Relaxed structures from a DFT study of these cases:
- an O vacancy with added H near the interface of HfO2 on GaN(0001)
- an O vacancy near the interface of HfO2 on GaN(0001)

They can include metastable forms and reference structures, such as a clean host or a free molecule. Learned potentials proposed many of the starting structures, and made any amorphous part.

A periodic cell (Ga75H5Hf36N75O72, net moment 1 μB), relaxed in r2SCAN:
263
Lattice="11.4785 0 0 -0.4415 11.47 0 0.3635 -0.1144 23.3649" pbc="T T T"
N 6.725 0.417 0.084
N 8.949 2.596 0.066
N 5.789 3.367 0.074
N 2.571 3.974 0.099
N 10.983 4.721 0.135
N 4.901 6.374 0.101
N 1.839 7.025 0.133
N 10.255 7.873 0.095
N 1.002 10.249 0.107
N 0.576 1.583 0.167
N 7.004 8.633 0.202
N 4.171 9.342 0.207
N 8.016 5.634 0.264
N 9.333 10.923 0.325
N 3.674 0.973 0.36
Ga 4.38 4.561 0.715
Ga 0.561 8.428 0.706
Ga 8.819 9.076 0.727
Ga 8.488 0.84 0.787
Ga 10.735 2.905 0.807
Ga 7.553 3.784 0.781
Ga 1.267 5.258 0.796
Ga 9.841 6.105 0.825
Ga 5.844 10.075 0.844
Ga 2.804 10.589 0.765
Ga 5.398 1.619 0.876
Ga 2.251 2.198 0.888
Ga 6.635 6.856 0.939
Ga 3.565 7.6 0.883
Ga -0.333 11.381 0.983
N 4.45 4.565 2.715
N 0.519 8.384 2.706
N 8.887 9.128 2.725
N 8.473 0.756 2.752
N 5.385 1.534 2.806
N 2.273 2.251 2.823
N 10.682 2.995 2.777
N 7.581 3.808 2.751
N 1.363 5.309 2.756
N 9.782 6.092 2.776
N 6.67 6.846 2.844
N 3.584 7.611 2.811
N 5.83 9.969 2.797
N 2.735 10.659 2.757
N -0.37 11.408 2.879
Ga 6.718 0.266 3.435
Ga 3.613 0.972 3.409
Ga 8.908 2.529 3.412
Ga 5.804 3.328 3.402
Ga 2.702 4.051 3.406
Ga 11.09 4.792 3.413
Ga 8.026 5.579 3.434
Ga 4.893 6.324 3.43
Ga 1.803 7.094 3.401
Ga 10.229 7.885 3.384
Ga 7.134 8.656 3.413
Ga 4.062 9.409 3.406
Ga 0.987 10.132 3.426
Ga 9.313 10.906 3.416
Ga 0.509 1.742 3.462
N 6.708 0.231 5.378
N 3.607 0.981 5.359
N 0.502 1.751 5.399
N 8.906 2.519 5.372
N 5.814 3.301 5.358
N 2.711 4.053 5.365
N 11.097 4.804 5.373
N 8.018 5.579 5.386
N 4.915 6.341 5.378
N 1.819 7.095 5.364
N 10.22 7.87 5.353
N 7.133 8.635 5.368
N 4.052 9.392 5.364
N 0.959 10.147 5.381
N 9.326 10.918 5.371
Ga 8.467 0.739 6.026
Ga 5.375 1.503 5.98
Ga 2.279 2.258 5.991
Ga 10.664 3.031 6.043
Ga 7.586 3.789 6.017
Ga 4.48 4.559 6.002
Ga 1.377 5.315 6.023
Ga 9.789 6.087 6.023
Ga 6.684 6.857 6.013
Ga 3.585 7.615 6.005
Ga 0.499 8.365 6.014
Ga 8.895 9.134 6.016
Ga 5.814 9.91 6.006
Ga 2.73 10.666 5.998
Ga 11.099 11.429 6
N 5.383 1.484 7.92
N 2.279 2.256 7.933
N 4.494 4.556 7.947
N 2.724 10.667 7.946
N 11.538 -0.03 7.953
N 8.469 0.73 7.981
N 10.677 3.031 8.004
N 7.603 3.777 7.973
N 1.376 5.31 7.991
N 9.784 6.078 7.985
N 6.678 6.86 7.975
N 3.579 7.613 7.97
N 0.491 8.36 7.97
N 8.891 9.132 7.972
N 5.807 9.902 7.958
Ga 0.947 10.159 8.541
Ga 6.694 0.211 8.593
Ga 3.616 0.995 8.554
Ga 0.527 1.753 8.62
Ga 5.819 3.261 8.55
Ga 2.728 4.03 8.562
Ga 8.008 5.58 8.594
Ga 4.907 6.341 8.603
Ga 1.817 7.096 8.618
Ga 10.2 7.86 8.641
Ga 7.128 8.647 8.637
Ga 4.046 9.398 8.6
Ga 9.341 10.91 8.608
Ga 8.933 2.5 8.658
Ga 11.089 4.805 8.695
N 6.702 0.193 10.542
N 3.644 1.001 10.479
N 5.825 3.243 10.479
N 2.763 4.018 10.499
N 7.98 5.578 10.543
N 0.942 10.156 10.479
N 0.576 1.735 10.582
N 8.944 2.481 10.638
N 4.88 6.344 10.574
N 1.799 7.094 10.606
N 10.186 7.868 10.598
N 7.114 8.666 10.597
N 4.029 9.409 10.561
N 9.353 10.906 10.568
N 11.093 4.819 10.687
Ga 11.567 -0.042 11.088
Ga 7.573 3.769 11.065
Ga 4.523 4.512 11.12
Ga 1.445 5.243 11.15
Ga 6.673 6.878 11.147
Ga 0.465 8.42 11.125
Ga 2.7 10.709 11.079
Ga 8.45 0.672 11.157
Ga 5.396 1.481 11.173
Ga 2.358 2.257 11.175
Ga 3.564 7.644 11.195
Ga 9.717 6.096 11.29
Ga 8.879 9.138 11.328
Ga 5.773 9.934 11.272
Ga 10.758 3.001 11.525
O 2.355 11.067 12.842
O 7.506 3.7 12.943
H 8.903 9.279 12.882
O 5.359 1.234 12.981
O 4.797 4.216 12.953
O 2.093 5.277 12.953
O 6.415 6.903 12.992
O 0.617 8.615 13.006
O 11.527 -0.046 13.074
O 8.341 0.541 13.104
O 2.601 2.402 13.073
O 9.266 6.284 13.062
O 3.389 7.905 13.083
O 5.634 9.922 13.14
H 10.185 11.139 13.303
Hf 0.603 2.077 13.95
Hf 8.792 2.437 13.873
Hf 1.553 7.039 13.88
Hf 3.845 0.872 14.142
Hf 6.404 5.101 14.077
Hf 5.149 8.048 14.178
Hf 3.333 4.329 14.335
Hf 1.255 10.151 14.37
O 4.683 6.06 14.608
Hf 6.848 11.087 14.633
O 11.451 6.022 14.698
O 1.714 0.758 14.982
O 9.159 4.077 14.97
Hf 9.439 6.189 14.986
O 6.833 9 14.987
O 1.408 3.456 15.152
O 3.068 10.512 15.18
O 10.434 1.821 15.315
O 2.413 5.915 15.44
O 7.737 1.728 15.495
O 3.896 2.518 15.497
O 1.512 8.282 15.484
O 5.548 0.431 15.553
O 7.451 6.233 15.55
O 5.976 4.081 15.761
O 11.291 10.108 15.767
O 8.568 10.759 15.834
O 4.304 8.433 16.108
O 9.687 7.938 16.23
Hf 0.686 4.981 16.344
Hf 10.782 0.201 16.642
Hf 6.006 2.238 16.7
Hf 7.878 8.914 16.657
Hf 9.389 3.134 16.852
O 9.965 5.263 16.876
Hf 4.206 10.438 16.861
Hf 2.999 7.173 16.973
Hf 2.529 2.264 17.129
O 6.253 10.222 17.119
Hf -0.017 8.589 17.198
O 4.68 5.902 17.3
O 2.434 4.375 17.366
Hf 6.702 5.483 17.411
O 0.873 1.185 17.54
O 7.56 3.48 17.536
O 0.694 6.61 17.544
O 11.4 3.562 17.552
O 3.556 0.543 17.736
O 6.943 7.532 17.868
O 2.045 8.929 17.862
O 9.818 1.431 18.007
O 4.425 2.859 18.135
O 10.645 10.218 18.18
O 6.132 0.953 18.359
O 8.208 9.619 18.668
Hf 3.85 4.792 18.793
O 8.4 5.811 18.839
O 4.44 9.861 18.843
Hf 10.368 5.653 18.861
O 3.078 6.761 19.041
O 10.382 7.688 19.115
Hf 11.511 2.269 19.185
O 5.882 4.866 19.243
Hf 6.396 10.604 19.164
O 2.096 2.73 19.306
Hf 4.35 1.164 19.648
O 10.085 3.745 19.621
Hf 7.925 7.624 19.702
Hf 2.864 8.942 19.706
Hf 9.659 10.505 19.948
O 11.424 0.578 20.303
O 8.379 0.201 20.436
O 6.443 8.941 20.428
O 2.374 10.727 20.384
O 5.562 2.526 20.706
O 1.366 5.136 20.728
O 5.734 0.077 20.753
O 1.347 7.908 20.831
O 3.907 4.731 20.943
O 9.04 8.778 21.009
O 10.071 5.921 21.071
O 4.007 7.929 21.115
Hf 6.161 4.439 21.16
O 6.903 6.484 21.166
O 11.177 9.886 21.242
O 2.968 1.517 21.316
O 11.669 2.863 21.281
O 7.942 3.449 21.264
Hf 10.837 7.856 21.31
Hf 2.132 3.366 21.429
Hf 2.632 6.46 21.43
Hf 7.112 1.368 21.516
Hf 1.455 -0.042 21.624
Hf 9.996 3.944 21.667
Hf 5.79 8.037 22.054
H 8.278 5.758 22.638
H 4.001 0.962 22.707
H 9.794 10.809 22.678

A periodic cell (Ga75H5Hf36N75O72, net moment 1 μB), relaxed in r2SCAN:
263
Lattice="11.4785 0 0 -0.4415 11.47 0 0.3635 -0.1144 23.3649" pbc="T T T"
N 6.721 0.425 0.068
N 8.951 2.611 0.072
N 5.779 3.386 0.076
N 2.57 3.983 0.105
N 10.982 4.731 0.137
N 4.896 6.388 0.108
N 1.838 7.032 0.133
N 10.254 7.879 0.084
N 1.001 10.257 0.101
N 0.577 1.597 0.168
N 7.006 8.642 0.197
N 4.169 9.352 0.202
N 8.014 5.642 0.26
N 9.333 10.934 0.317
N 3.675 0.983 0.361
Ga 4.375 4.576 0.722
Ga 0.557 8.434 0.7
Ga 8.822 9.084 0.72
Ga 8.486 0.853 0.776
Ga 10.735 2.918 0.811
Ga 7.548 3.794 0.78
Ga 1.263 5.268 0.798
Ga 9.839 6.114 0.82
Ga 5.845 10.083 0.841
Ga 2.804 10.6 0.764
Ga 5.399 1.634 0.868
Ga 2.251 2.207 0.893
Ga 6.634 6.865 0.938
Ga 3.561 7.611 0.885
Ga -0.333 11.396 0.978
N 8.473 0.767 2.744
N 4.449 4.578 2.721
N 0.519 8.396 2.702
N 8.888 9.14 2.72
N 5.387 1.544 2.801
N 2.276 2.261 2.826
N 10.683 3.006 2.781
N 7.581 3.819 2.751
N 1.363 5.321 2.758
N 9.782 6.105 2.774
N 6.67 6.859 2.843
N 3.584 7.624 2.813
N 5.831 9.98 2.794
N 2.736 10.67 2.755
N -0.369 11.419 2.875
Ga 6.72 0.277 3.433
Ga 3.616 0.983 3.409
Ga 8.908 2.538 3.41
Ga 5.803 3.339 3.4
Ga 2.701 4.062 3.408
Ga 11.089 4.804 3.411
Ga 8.026 5.591 3.432
Ga 4.894 6.337 3.431
Ga 1.803 7.107 3.401
Ga 10.23 7.896 3.382
Ga 7.136 8.668 3.41
Ga 4.062 9.422 3.407
Ga 0.987 10.143 3.424
Ga 9.313 10.918 3.412
Ga 0.51 1.753 3.461
N 6.713 0.242 5.378
N 3.61 0.992 5.36
N 0.506 1.763 5.397
N 8.907 2.527 5.373
N 5.815 3.311 5.357
N 2.712 4.065 5.367
N 11.098 4.816 5.371
N 8.019 5.592 5.384
N 4.917 6.354 5.378
N 1.82 7.109 5.364
N 10.222 7.883 5.352
N 7.136 8.648 5.367
N 4.055 9.406 5.365
N 0.963 10.16 5.378
N 9.329 10.93 5.37
Ga 11.545 -0.028 5.999
Ga 8.472 0.747 6.032
Ga 5.378 1.513 5.979
Ga 2.28 2.268 5.993
Ga 10.668 3.042 6.039
Ga 7.587 3.801 6.011
Ga 4.481 4.571 6
Ga 1.378 5.328 6.021
Ga 9.79 6.1 6.019
Ga 6.686 6.871 6.013
Ga 3.587 7.629 6.005
Ga 0.501 8.381 6.015
Ga 8.898 9.148 6.019
Ga 5.817 9.922 6.007
Ga 2.732 10.678 6.003
N 11.547 -0.013 7.948
N 5.39 1.494 7.921
N 2.281 2.267 7.935
N 4.497 4.567 7.944
N 8.477 0.734 7.995
N 10.682 3.043 7.998
N 7.603 3.791 7.967
N 1.378 5.324 7.987
N 9.786 6.089 7.981
N 6.682 6.876 7.976
N 3.584 7.627 7.969
N 0.493 8.38 7.971
N 8.895 9.146 7.978
N 5.812 9.913 7.96
N 2.729 10.68 7.953
Ga 5.821 3.272 8.549
Ga 6.692 0.218 8.595
Ga 3.621 1.01 8.557
Ga 0.527 1.763 8.636
Ga 8.936 2.52 8.638
Ga 2.729 4.042 8.559
Ga 8.011 5.593 8.59
Ga 4.91 6.353 8.599
Ga 1.819 7.111 8.611
Ga 10.204 7.87 8.637
Ga 7.131 8.662 8.648
Ga 4.053 9.41 8.606
Ga 0.947 10.181 8.557
Ga 9.37 10.917 8.617
Ga 11.092 4.816 8.69
N 3.656 1.018 10.483
N 5.828 3.253 10.477
N 2.763 4.032 10.494
N 7.982 5.588 10.539
N 0.944 10.184 10.491
N 6.707 0.2 10.562
N 0.572 1.757 10.588
N 8.943 2.498 10.625
N 4.884 6.354 10.568
N 1.801 7.11 10.593
N 10.19 7.873 10.594
N 7.117 8.68 10.612
N 4.046 9.419 10.569
N 9.39 10.914 10.585
N 11.091 4.83 10.68
Ga 8.475 0.685 11.048
Ga 7.572 3.782 11.061
Ga 4.523 4.523 11.114
Ga 1.442 5.261 11.137
Ga 6.674 6.886 11.148
Ga 0.47 8.44 11.109
Ga 2.709 10.72 11.07
Ga 11.596 -0.015 11.218
Ga 5.401 1.499 11.194
Ga 2.355 2.27 11.17
Ga 3.564 7.651 11.186
Ga 9.721 6.103 11.286
Ga 8.894 9.141 11.332
Ga 5.778 9.941 11.316
Ga 10.751 3.02 11.532
O 2.443 11.054 12.843
O 7.496 3.681 12.939
O 4.788 4.211 12.945
O 2.06 5.286 12.937
H 8.919 9.251 12.886
O 5.419 1.25 13.006
O 6.405 6.887 12.991
O 0.606 8.635 12.987
O 0.201 0.073 13.12
O 8.507 0.376 13.143
O 2.58 2.399 13.066
O 9.251 6.264 13.057
O 3.382 7.88 13.073
O 5.624 9.931 13.195
H 8.917 11.368 13.231
Hf 0.561 1.971 13.927
Hf 8.764 2.468 13.929
Hf 1.535 7.065 13.878
Hf 3.858 0.86 14.138
Hf 6.386 5.095 14.076
Hf 5.122 8.015 14.183
Hf 3.28 4.305 14.296
Hf 1.176 10.226 14.311
O 4.678 6.034 14.614
O 11.441 6.003 14.674
Hf 6.746 11.005 14.822
O 9.125 4.063 15.002
Hf 9.439 6.188 14.98
O 6.844 8.911 14.988
O 1.814 0.833 15.087
O 1.405 3.419 15.168
O 3.011 10.473 15.16
O 7.647 1.642 15.428
O 10.395 1.83 15.364
O 2.404 5.904 15.415
O 3.938 2.547 15.471
O 1.443 8.284 15.472
O 5.445 0.418 15.589
O 7.459 6.24 15.569
O 6.022 4.083 15.776
O 11.304 10.151 15.795
O 8.549 10.715 15.869
O 4.276 8.391 16.088
O 9.707 7.933 16.214
Hf 0.689 4.964 16.316
Hf 10.732 0.187 16.666
Hf 5.961 2.234 16.693
Hf 7.883 8.822 16.653
Hf 4.097 10.39 16.847
Hf 9.416 3.148 16.915
O 9.983 5.272 16.862
Hf 2.495 2.229 17.034
Hf 2.988 7.118 16.979
O 6.223 10.244 16.989
Hf 0.015 8.591 17.174
O 4.662 5.861 17.302
O 2.424 4.349 17.351
Hf 6.689 5.45 17.413
O 7.563 3.442 17.538
O 0.742 6.612 17.506
O 0.837 1.199 17.55
O 11.4 3.605 17.612
O 3.512 0.519 17.737
O 2.094 8.936 17.832
O 6.897 7.515 17.885
O 9.803 1.439 18.042
O 4.411 2.83 18.102
O 10.638 10.204 18.189
O 6.119 0.941 18.349
O 8.179 9.602 18.634
Hf 3.824 4.74 18.794
O 8.409 5.81 18.813
O 4.462 9.795 18.806
Hf 10.384 5.636 18.859
O 3.07 6.729 19.049
O 10.444 7.663 19.102
Hf 6.371 10.591 19.108
Hf 11.524 2.267 19.205
O 5.87 4.83 19.241
O 2.117 2.737 19.328
Hf 4.306 1.163 19.631
O 10.058 3.727 19.626
Hf 7.894 7.601 19.711
Hf 2.873 8.918 19.701
Hf 9.646 10.491 19.938
O 11.407 0.569 20.318
O 8.354 0.172 20.409
O 6.441 8.946 20.43
O 2.372 10.711 20.355
O 5.706 0.051 20.712
O 5.528 2.507 20.706
O 1.353 5.132 20.745
O 1.359 7.903 20.828
O 3.897 4.712 20.948
O 9.041 8.753 20.974
O 10.053 5.911 21.061
O 4.009 7.918 21.112
Hf 6.146 4.412 21.163
O 6.882 6.471 21.162
O 11.169 9.868 21.231
O 2.948 1.491 21.323
O 11.656 2.866 21.288
O 7.921 3.415 21.259
Hf 10.846 7.84 21.288
Hf 2.122 3.354 21.442
Hf 2.638 6.444 21.433
Hf 7.084 1.33 21.481
Hf 1.457 -0.066 21.614
Hf 9.975 3.934 21.668
Hf 5.785 8.045 22.056
H 8.274 5.768 22.634
H 3.993 0.971 22.708
H 9.798 10.821 22.669

A periodic cell (Ga75H5Hf36N75O72, charge +3), relaxed in HSE06:
263
Lattice="11.4785 0 0 -0.4415 11.47 0 0.3635 -0.1144 23.3649" pbc="T T T"
N 6.731 0.476 0.093
N 5.775 3.489 0.105
N 2.568 4.102 0.099
N 10.273 7.91 0.072
N 1.003 10.318 0.08
N 0.628 1.792 0.203
N 8.967 2.671 0.167
N 10.992 4.779 0.173
N 4.856 6.476 0.197
N 6.999 8.69 0.201
N 4.145 9.407 0.181
N 8.01 5.694 0.293
N 1.826 7.082 0.256
N 9.358 11.019 0.274
N 3.675 1.078 0.375
Ga 0.543 8.494 0.725
Ga 8.836 9.146 0.654
Ga 8.494 0.912 0.817
Ga 7.546 3.86 0.826
Ga 4.374 4.661 0.762
Ga 9.835 6.158 0.831
Ga 5.831 10.125 0.828
Ga 2.808 10.685 0.761
Ga 0.138 0.069 0.902
Ga 5.407 1.717 0.858
Ga 10.738 3.012 0.9
Ga 1.237 5.314 0.89
Ga 2.288 2.316 0.961
Ga 6.643 6.927 0.97
Ga 3.542 7.71 0.957
N 0.496 8.486 2.714
N 8.876 9.227 2.68
N 2.719 10.756 2.748
N 0.066 0.049 2.824
N 8.459 0.841 2.768
N 5.375 1.626 2.796
N 7.561 3.895 2.787
N 4.427 4.659 2.751
N 1.339 5.392 2.827
N 9.767 6.181 2.79
N 5.806 10.057 2.783
N 2.272 2.351 2.877
N 10.664 3.09 2.852
N 6.655 6.94 2.866
N 3.562 7.717 2.865
Ga 6.696 0.351 3.418
Ga 3.612 1.059 3.411
Ga 8.883 2.614 3.428
Ga 5.779 3.415 3.405
Ga 2.69 4.148 3.444
Ga 11.06 4.888 3.45
Ga 8.007 5.673 3.435
Ga 4.876 6.424 3.436
Ga 1.775 7.198 3.407
Ga 10.202 7.987 3.361
Ga 7.126 8.761 3.385
Ga 4.044 9.514 3.415
Ga 0.964 10.24 3.402
Ga 9.316 10.994 3.378
Ga 0.497 1.827 3.474
N 10.187 7.983 5.338
N 9.306 11.019 5.349
N 6.675 0.33 5.367
N 3.584 1.071 5.367
N 0.472 1.841 5.427
N 8.868 2.616 5.401
N 5.778 3.394 5.364
N 2.681 4.145 5.395
N 11.059 4.902 5.415
N 7.983 5.684 5.389
N 4.882 6.443 5.38
N 1.783 7.2 5.368
N 7.107 8.75 5.35
N 4.021 9.501 5.37
N 0.929 10.253 5.367
Ga 11.508 0.04 5.988
Ga 8.433 0.818 5.994
Ga 5.348 1.597 5.971
Ga 2.258 2.343 5.977
Ga 10.627 3.12 6.025
Ga 7.54 3.9 5.99
Ga 4.452 4.662 5.982
Ga 1.354 5.423 5.996
Ga 9.747 6.212 5.984
Ga 6.648 6.976 5.974
Ga 3.552 7.722 5.98
Ga 0.466 8.474 5.988
Ga 8.864 9.245 5.994
Ga 5.782 10.016 5.986
Ga 2.694 10.761 5.993
N 5.34 1.592 7.925
N 2.242 2.336 7.939
N 4.442 4.663 7.926
N 6.627 6.989 7.938
N 3.534 7.719 7.946
N 5.761 10.019 7.943
N 11.492 0.049 7.962
N 8.416 0.82 7.966
N 7.533 3.911 7.965
N 1.345 5.414 7.971
N 9.736 6.219 7.954
N 0.454 8.465 7.952
N 8.851 9.257 7.965
N 2.677 10.76 7.953
N 10.616 3.125 8.057
Ga 3.587 1.071 8.539
Ga 0.498 1.808 8.54
Ga 8.803 2.594 8.548
Ga 5.746 3.377 8.521
Ga 2.69 4.123 8.51
Ga 11.05 4.964 8.544
Ga 7.955 5.732 8.525
Ga 4.862 6.452 8.544
Ga 6.643 0.314 8.582
Ga 1.782 7.207 8.579
Ga 10.169 8 8.602
Ga 7.08 8.769 8.595
Ga 4.012 9.49 8.575
Ga 0.908 10.243 8.552
Ga 9.29 11.024 8.619
N 6.641 0.333 10.542
N 3.591 1.071 10.493
N 5.747 3.383 10.465
N 2.701 4.081 10.453
N 7.937 5.776 10.48
N 4.827 6.444 10.502
N 4.001 9.483 10.543
N 0.892 10.236 10.499
N 0.474 1.831 10.593
N 8.801 2.612 10.618
N 11.019 4.944 10.612
N 1.746 7.16 10.567
N 10.161 8 10.577
N 7.06 8.807 10.557
N 9.284 11.048 10.597
Ga 10.597 3.121 10.749
Ga 7.476 3.997 10.972
Ga 5.34 1.618 11.144
Ga 2.287 2.321 11.079
Ga 4.441 4.653 11.074
Ga 1.394 5.322 11.053
Ga 6.573 7.038 11.107
Ga 2.659 10.757 11.059
Ga 11.508 0 11.194
Ga 8.373 0.785 11.227
Ga 9.664 6.244 11.158
Ga 3.516 7.715 11.155
Ga 0.451 8.488 11.16
Ga 5.729 10.06 11.24
Ga 8.818 9.269 11.261
O 7.341 4.277 12.802
H 8.812 9.229 12.847
O 1.74 5.032 12.883
O 6.208 7.147 12.927
O 2.541 10.907 12.879
O 0.211 -0.015 13.025
O 5.401 1.657 13.01
O 2.382 2.269 13
O 4.497 4.553 12.966
O 3.291 7.815 13.022
O 8.162 0.812 13.145
O 9.381 6.546 13.074
H 9.216 7.507 13.102
O 0.615 8.452 13.067
O 5.592 10.213 13.129
Hf 1.518 6.797 13.871
Hf 7.586 2.66 13.966
Hf 6.1 5.452 14.05
Hf 4.074 0.635 14.123
Hf 3.048 3.846 14.145
Hf 0.706 1.495 14.165
Hf 4.926 8.487 14.196
Hf 1.465 9.84 14.43
Hf 7.087 11.035 14.732
O 9.132 3.717 14.77
O 11.427 5.808 14.877
O 4.72 6.562 14.881
O 6.825 8.972 14.924
O 3.462 10.155 15.017
O 2.031 0.437 15.095
O 6.181 3.543 15.078
Hf 9.405 5.887 15.149
O 1.405 3.1 15.295
O 2.525 5.504 15.273
O 10.608 1.486 15.378
O 1.887 7.983 15.428
O 5.646 0.37 15.497
O 3.893 2.334 15.487
O 7.403 6.059 15.499
O 7.805 1.495 15.685
O 0.027 9.83 15.835
O 8.71 10.488 15.821
O 9.615 7.66 16.197
O 4.542 8.469 16.326
Hf 0.873 4.75 16.432
Hf 3.607 6.785 16.605
Hf 7.843 8.689 16.638
Hf 5.868 2.136 16.747
Hf 9.296 2.77 16.695
Hf 10.386 11.364 16.698
Hf 4.386 10.426 16.95
O 9.266 4.974 16.993
O 5.001 5.323 17.112
O 6.431 10.17 17.103
Hf 2.519 2.07 17.235
Hf -0.037 8.314 17.373
O 0.835 1.056 17.536
O 7.413 3.231 17.456
O 11.176 3.525 17.488
O 2.492 4.23 17.469
Hf 7.063 5.297 17.592
O 0.325 6.253 17.614
O 3.512 0.356 17.751
O 7.035 7.346 17.918
O 9.789 1.204 17.962
O 1.778 8.706 18.001
O 5.994 0.673 18.246
O 4.4 2.667 18.211
O 10.639 10.005 18.219
O 3.411 6.647 18.645
O 8.248 9.422 18.69
Hf 10.279 5.39 18.844
O 4.506 9.647 18.805
Hf 4.001 4.672 18.85
O 10.292 7.502 19.142
Hf 11.407 2.088 19.175
O 8.336 5.637 19.178
Hf 6.466 10.428 19.188
O 1.924 2.547 19.313
O 6.002 4.691 19.266
O 10.002 3.543 19.642
Hf 2.916 8.592 19.596
Hf 4.366 0.924 19.721
Hf 7.964 7.528 19.821
Hf 9.695 10.305 19.979
O 11.42 0.414 20.338
O 2.573 10.473 20.35
O 8.407 0.035 20.403
O 6.469 8.812 20.448
O 5.58 2.335 20.747
O 5.361 11.366 20.727
O 1.612 4.915 20.806
O 1.489 7.555 20.823
O 4.131 4.677 20.964
O 10.22 5.735 21.038
O 11.375 9.62 21.014
O 4.051 7.631 21.078
O 9.123 8.644 21.097
Hf 6.198 4.318 21.219
O 2.944 1.339 21.26
O 11.54 2.722 21.283
O 7.955 3.231 21.299
O 6.89 6.388 21.298
Hf 10.959 7.646 21.287
Hf 7.156 1.226 21.48
Hf 1.141 11.138 21.468
Hf 1.966 3.123 21.553
Hf 9.944 3.818 21.705
Hf 2.778 6.213 21.713
Hf 5.754 7.985 22.105
H 9.758 11.011 22.63
H 3.96 1.062 22.726
H 8.233 5.806 22.67
